1. cleavage of the Si–Si bond in the Si cluster model Si(OH)3-SiH3 by aqueous HF2⁻, no further explicit waters, etchant at 1 mol/L, associative path: ωB97M-V/C-PCM//B3LYP-D4 (remark: this method missed its lab check; with so few waters the separated reactants lie too high, so the etchant seems too reactive) Gibbs energy of the reactant complex relative to the separated reactants (25 °C) -6.1 kJ/mol, Gibbs energy of the first transition state relative to the separated reactants (Si-F forms, 25 °C) 27.2 kJ/mol, Gibbs energy of the intermediate relative to the separated reactants (adduct, 25 °C) 11.5 kJ/mol, Gibbs energy of the second transition state relative to the separated reactants (Si-Si breaks and 2 H transfers, 25 °C) 31.5 kJ/mol, Gibbs energy of the product complex relative to the separated reactants (25 °C) -104.1 kJ/mol
2. F-terminated α-Al2O3(0001) (10.2 F/nm²), reaction Al(acac)* + F* + Sn(acac)2(g) → Al(acac)2* + SnF(acac)(g) at a top Al atom (originally bonded to 3 F and 3 O), reconstructed surface, 1.37 nm² cell: ωB97M-V//r2SCAN+rVV10 (remark: not checked against measurements; crowded by its periodic images; the starting site has a lower form; the surface has many rebuilt forms, and lower ones may exist) reaction energy of the ligand's uptake -0.86 eV
3. single N-for-O substitution in an amorphous oxide with cation composition In:Ga:Zn = 4:2:3, on a threefold-coordinated O site with In neighbors at 2.05, 2.10 and 2.11 Å in the pristine host: DD-PBE0 (remark: a learned potential made the glass; not checked against measurements, and a related check on crystals missed; one site in one model) reaction energy of filling the O vacancy (negative if favourable) (from ½N2, charge 0 when empty and -1 when filled, Fermi level at the conduction band minimum) 0.88 eV, reaction energy of filling the O vacancy (negative if favourable) (from ½N2, charge +2 when empty and -1 when filled, Fermi level at the conduction band minimum) -0.30 eV
4. gas-phase DEA reaction CFCl2I + e⁻ → CCl2I + F⁻: B2GP-PLYP-D3(BJ)//ωB97X-D3(BJ) (remark: not checked against measurements) thermochemical threshold energy at 0 K 0.94 eV
5. Ni adatom on Si-terminated fluorite NiSi2(111), ideal surface with the energetically preferred termination: r2SCAN + transition-state theory with r2SCAN vibrations (remark: this method missed its lab check on pure metals' adatoms; a lower path may exist; this ideal face wouldn't be stable in equilibrium) log10 of the defect's own diffusion coefficient in cm²/s at 300 °C -15.9
6. diffusion of the Si self-interstitial along the coincidence interface of Si-terminated CoSi2(111) with two sheets of graphene, matched at 3:7 surface cells, rotated by 10.9°, graphene strained by 0.1% and 0.1%: RPBE+D4 (remark: the same calculation in r2SCAN missed its lab check; an idealized interface; the defect's lowest form includes an antisite, and might come apart; its dispersion energy is unsure) migration barrier (along [-101]) 1.90 eV, migration barrier (along [1-21]) 1.90 eV, migration barrier in the easiest direction minus the bulk's -1.08 eV, migration barrier in the easiest direction minus the bulk's, plus the segregation energy -2.88 eV
7. h-BN-like Al0.67Sc0.33N with 6.25% Ge and 2.08% compensating vacancies on the cation sublattice, constrained to be planar, cell and ions relaxed to zero stress, single Al28Sc16Ge3N48 SQS cell: r2SCAN+rVV10 effective coordination number of Al 4.5, mean bond length of Al 1.973 Å, effective coordination number of Sc 4.8, mean bond length of Sc 2.106 Å, effective coordination number of Ge 4.1, mean bond length of Ge 1.921 Å
8. amorphous InGaZnO_x (In/Ga/Zn molar ratio 2/1/1), O atom (bonded to 2 In and 1 Zn at 1.90 to 2.13 Å), pristine, quenched model 3: r2SCAN with semicore states (remark: such values missed their lab check; a learned potential made the glass) quadrupole coupling C_Q of ¹⁷O 5.37 MHz
9. single Sn atom on free-standing monolayer 1H-MoS2 with a single Mo vacancy: RPBE on r2SCAN+rVV10 geometries (remark: not checked against measurements; a trap on the path costs more to leave; leaving the opening costs more) barrier to pass through the sheet from where it lands 0.79 eV
10. the gas-phase ion-pair formation e⁻ + SbOBr2 → SbBr2⁺ + O⁻ + e⁻: B2GP-PLYP-D3(BJ)//ωB97X-D3(BJ) (remark: not checked against measurements) thermochemical threshold energy at 0 K 9.47 eV
11. beta-Ga2O3 (C2/m), Sc on Ga's site, octahedral Ga site, neutral, 1e20 defects/cm³: HSE06 (partly with r2SCAN force constants) + T-matrix and Boltzmann transport (remark: the same calculation in r2SCAN missed its lab check; the longest shear waves are probably too slow) mean phonon-defect scattering rate (1 THz) 0.051 ns⁻¹
12. amorphous InGaZnO4 of low density (5.53 g/cm³), O atom (bonded to 3 Ga; 3.58 Å from the defect) at interstitial H (charge -1; as H on metal; nearest metals Zn at 1.6 Å, Zn at 1.7 Å, In at 3.2 Å, In at 3.4 Å and Zn at 3.4 Å): LAK on r2SCAN geometries (remark: such values missed their lab check; a learned potential made the glass; usually not the lowest form at this charge) quadrupole coupling C_Q of ¹⁷O 5.23 MHz